First-principles data

Formula  Symmetry  System  Method  Remark  Result
diamond-cubic Ge  Fd-3m, #227  (P_Ge + V_Ge) complex, net spin 0 μB at charge -1 and 1 μB at charge -2  DD-r2SCAN  the spin is unsure; depends on the cell's size; such values missed their lab check  vertical transition energy for radiative electron capture, initial charge state -1 0.30 eV; vertical optical ionization energy, electron to the conduction band, initial charge state -2 0.37 eV; vertical photoluminescence energy for hole capture at charge -2 0.33 eV; E_opt (vertical), hole photoionization to the valence band from charge -1 0.41 eV
interstitial H in amorphous In-Ga-Sn oxide (In:Ga:Sn = 4:1:1)  -  155-atom sample no. 3, Fermi level at the conduction band minimum, against ½H2  r²SCAN  a learned potential made the glass; not checked against measurements; the trap may ionise in a larger cell; includes a lasting rearrangement of the glass  minimum E_form over sites (q = -1, hydroxyl next to 2 trapped electrons) -0.01 eV
amorphous HfO2/amorphous In2O3 heterostructure  -  Hf atom (bonded to 6 O at 2.02 to 2.26 Å; 3.1 Å from the defect's centre; 3.6 Å into the amorphous HfO2 from the interface) at an O vacancy with added S (charge +6; 2.2 Å into the amorphous HfO2 from the interface) in a stack  r2SCAN ΔSCF on HSE06 geometries  atoms' shifts narrowly missed their lab check; one small model of the interface; includes a wider rearrangement of the stack; the frozen core made Hf's shifts 21% too large in test molecules  Hf 4f XPS peak shift toward higher binding energy from the average position inside the amorphous HfO2 before the defect is introduced 0.77 eV
4H-SiC  P63mc  S on C's site next to interstitial F, 4H polytype, charge -1, on the C site with 4 Si at 1.88 to 1.90 Å, atom: S with 4 Si at 2.20 to 2.30 Å and 1 F at 2.32 Å, part of the defect  HSE06 ΔSCF on r2SCAN geometries  such values missed their lab check, which had only other elements  ΔE_B(S 2p) relative to S_C (q = +2) -1.98 eV
hydroxylated m-HfO2(-111) with terminal and bridging OH coverages of 2.3 and 2.3 nm⁻²  -  W atom (bonded to 6 Cl, and to O of the surface) of intact adsorbed WCl6, coverage 0.76 per nm²  HSE06 ΔSCF on r2SCAN+rVV10 geometries  not checked against measurements; at best metastable, as a reacted form is lower; a bond of the surface opens; less sure, as electrons probably drifted into a level that the hole pulls down; less sure for a transition metal in a compound  W 4f7/2 binding energy shift relative to W bonded to 6 Cl in gas-phase WCl6 -2.10 eV
clean C54 TiSi2(001) surface  -  surface Si atom (bonded to 4 Ti and Si, and to Zr of the adsorbate; 0.1 Å below the adsorbate-free surface's top heavy atom) beside intact adsorbed ZrCp(NMe2)3, coverage 0.64 per nm²  RPBE ΔSCF on r2SCAN+rVV10 geometries  its lab check passed, but had no case like this; the thin slab distorts; the surface is metastable, as it has a lower form; at best metastable, as a reacted form is lower  Si 2p3/2 binding energy (referenced to the Fermi level, calibrated to one measured line) 98.97 eV; ΔE_B(Si 2p3/2) relative to the substrate line -0.11 eV
gas-phase dissociative electron attachment e⁻ + La(NH2)(NMe2)2 → La(NMe2)2⁻ + NH2  -  -  ωB97M-V//ωB97X-D3(BJ)  not checked against measurements  thermodynamic threshold (T = 0 K) 3.47 eV
tetragonal Mo2N  I41/amd, #141  free-standing [100] NW (diameter 0.93 nm), 24 atoms per repeat, as Mo16N8, 300 K, current along the wire  PBEsol on rescaled r2SCAN geometries  not checked against measurements  conductance in the ballistic limit 5.40 G₀; ballistic Landauer conductance per cross-sectional area G/A 0.628 ×10¹⁵ S/m²; per-area ballistic conductance ratio (G/A)/(G/A)_bulk 0.658; ratio of electrical conductivity to that of the bulk for a common constant relaxation time 0.514
Pd_6 cluster adsorbed on Pt(111)  -  unreacted with the surface  PBEsol  the same calculation in r2SCAN+rVV10 missed its lab check  total energy difference, heaped or upright configuration minus flat-lying configuration 0.84 eV
bare (110) face of NiAl  -  surface Al atom (bonded to 6 Ni and 2 Al, and to N of the adsorbate; 0.2 Å above the adsorbate-free surface's top heavy atom) beside intact adsorbed EtNH2, coverage 1.08 per nm²  RPBE ΔSCF on r2SCAN+rVV10 geometries  its lab check passed, but had no case like this  ΔE_B(Al 2p3/2) relative to the substrate line 0.31 eV
SiO2 on the polar faces of 4H-SiC  -  Si atom (bonded to 3 C at 1.83 to 1.88 Å; 3.5 Å from the defect's centre; 0.9 Å into the 4H-SiC from the interface at the Si face (0001) of 4H-SiC) at a C dangling bond (backed by three Si, a C adatom over a second-layer C) with N in place of the C (charge -1; spin moment 1 μB; 0.3 Å into the amorphous SiO2 from the interface at the Si face (0001) of 4H-SiC) in a stack  r2SCAN ΔSCF on HSE06 geometries  atoms' shifts narrowly missed their lab check; one small model of the interface; the mean of any spin-split line; its carriers may lie in a trap of the stack's own; atoms move off their sites; the frozen core made Si's shifts 12% too large in test molecules  Si 2p binding energy shift with respect to the average in the interior of defect-free 4H-SiC -0.95 eV
cubic RhAl  Pm-3m, #221  vacancy-assisted Mg migration, on Rh's site, paired with a vacancy of Rh  optB86b-vdW on r2SCAN geometries  the same calculation in r2SCAN missed its lab check; an upper bound  activation energy of diffusion at a fixed vacancy concentration 3.31 eV
bare (100) face of TiN  -  C atom (in CH3; bonded to 3 H, and to Ti of the surface) of the adsorbed product of the step AlMe2(OiPr) → AlMe(OiPr)* + Me*, coverage 0.86 per nm²  RPBE ΔSCF on r2SCAN+rVV10 geometries  its lab check passed, but had no case like this; the program warned about the relaxation's electronic state; the product may have lower forms; the hole is probably overscreened in this small cell  C 1s binding energy (referenced to the Fermi level, calibrated to one measured line) 283.20 eV
rock-salt MgO  -  (Ti_Mg + H_i) complex, charge -1, C3v symmetry, local vibrational mode: the 2nd highest of 2, 2-fold degenerate  PBEsol at r2SCAN's lattice  -  harmonic wavenumber ν̃ 1568 cm^-1
reaction cod* → cyclo[CCH2CH2CHCHCH2CH2CH]* + H* on Al/Cu-terminated θ-CuAl2(101)  -  cod: 1,5-cyclooctadiene  harmonic transition-state theory on RPBE//rev-vdW-DF2  -  log10 k_b (s⁻¹ per site, unit coverages) at 300 °C 1.1; log10 of the reactive sticking probability at 300 °C -17.9
tetragonal ZrSiO4  I41/amd, #141  (F_O + N_O) complex, charge -1, spin 1/2, about Cs symmetry, nucleus: Si with 4 O at 1.61 to 1.63 Å, 3.67 Å from the atom with the most spin, mean of 2 alike  DD-PBE0 on HSE06 geometries  this charge is never the stable one; the isotropic part lacks core polarization  isotropic ²⁹Si hyperfine parameter A_iso -0.17 MHz; axial spin-dipolar term b of the ²⁹Si A-tensor (A∥ = a_iso + 2b) -0.58 MHz
ordered Hf0.5Zr0.5O2  Pc, #7  (La_Zr + Ti_Hf) complex, polar orthorhombic phase, Hf and Zr in alternate (001) planes, charge 0, spin 1/2, about C1 symmetry, nucleus: La with 8 O at 2.31 to 2.82 Å, part of the defect, 4.44 Å from the atom with the most spin  HSE06  a lower, rearranged state exists  Voronoi spin population of the atom 0.017 electrons; atomic s spin population ρ_s (PAW sphere) 0.002 electrons; spin-up minus spin-down p occupation in the atom's PAW sphere 0.010 electrons; d-projected spin magnetization within the atom's PAW sphere 0.004 electrons; N_f↑ − N_f↓ in the atom's PAW sphere 0.002 electrons
(0001) surface of α-Al2O3, hydroxylated with 15.3 bridging OH per nm²  -  reaction O-AlMeCl* + O → O-AlCl(CH2)* + OH (hydrogen abstraction by a radical; following O-H* + AlMe2Cl → O-AlMeCl* + CH4; the grafted Al is bonded to one O and two OH of the surface), 1.37 nm² cell  HSE06-D3(BJ)//r2SCAN+rVV10  not checked against measurements; no other adsorption site was searched  binding energy of the reactant to the surface (negative if bound) -0.32 eV
wurtzite GaN  P63mc, #186  (Sn_Ga + V_N) complex, charge +1, spin 1/2, about C1 symmetry, nucleus: Ga with 4 N at 1.94 to 1.96 Å, 5.18 Å from the atom with the most spin  PBEsol on HSE06 geometries  -  e²qQ/h for ⁶⁹Ga 7.81 MHz; Voronoi spin population of the atom 0.009 electrons
Ti atom replacing Si at the coincident-lattice interface between tetragonal MoSi2(110) and the Si-terminated (111) face of 3C-SiC  -  substituting on the most open Si site, one solute atom per 0.71 nm², matched at 4:9 surface cells, rotated by 0.1°, SiC strained by -2% and -2.3%  r²SCAN  not checked against measurements; an idealized interface, with no sites tried inside the SiC  E_seg relative to a substitutional site in bulk MoSi2 (negative if bound) -1.21 eV
gaseous W(CO)4(NMe3)  -  name: tetracarbonyl(trimethylamine)tungsten  G0W0@ωB97X-D3(BJ)//ωB97X-D3(BJ)  not checked against measurements  binding energy of occupied level 13, counted from the highest, with levels of like energy grouped 15.2 eV; binding energy of occupied level 14, counted from the highest, with levels of like energy grouped 15.4 eV; binding energy of occupied level 15, counted from the highest, with levels of like energy grouped 15.5 eV; binding energy of occupied level 16, counted from the highest, with levels of like energy grouped 17.3 eV; binding energy of occupied level 17, counted from the highest, with levels of like energy grouped 17.4 eV; binding energy of occupied level 18, counted from the highest, with levels of like energy grouped 17.5 eV
bare α-quartz SiO2(0001), closed by siloxane bridges  -  C atom (bonded to H, O and 2 C) of intact adsorbed AlMe2(OiPr), coverage 0.70 per nm²  PBEsol ΔSCF on r2SCAN+rVV10 geometries  not checked against measurements  C 1s core-level shift with respect to C bound to H, O and 2 C in gas-phase dimethylaluminum isopropoxide 0.30 eV
wurtzite AlN  P63mc  Li on Al's site next to interstitial H, charge 0, spin 1/2, about Cs symmetry, nucleus: Al with 4 N at 1.87 to 1.93 Å and 1 Li at 2.62 Å, 1.93 Å from the atom with the most spin  DD-PBE0 on HSE06 geometries  the isotropic part lacks core polarization  ²⁷Al Fermi contact coupling A_iso -23.1 MHz; ²⁷Al dipolar hyperfine coupling b (A_∥ = a_iso + 2b) 1.60 MHz
amorphous Si2N2O terminated with 1.7 NH2, 3.4 OH and 3.4 NH groups per nm²  -  etch step (*N)(*O)2Si(NH2) + HF(g) + NH3(g) → (*O)2SiF(NH2) + *NH + NH3(g) (HF breaking the Si-N back bond, with NH3 as the proton's relay), at the Si that starts bonded to O at 1.63, O at 1.64, N at 1.71 and N at 1.72 Å, whose 1.72 Å bond breaks, 1.18 nm² cell  rev-vdW-DF2//r2SCAN+rVV10  r2SCAN+rVV10 missed its lab check on barriers; a higher saddle may lie on the way; its edge-sharing tetrahedra may be unusually reactive; one patch of a glass that a learned potential made; one site of one small amorphous model; the surface is metastable, as it has a lower form  transition-state energy minus the sum of the isolated reactant energies -0.33 eV; E_a,rev (from an intermediate) 0.99 eV